Sr2MnSn2O8 in C2/m by the RPA on the spins' coupling (on r2SCAN+U's orbitals) -> FM stabilisation energy in the random-phase approximation (RPA) -6 meV per magnetic atom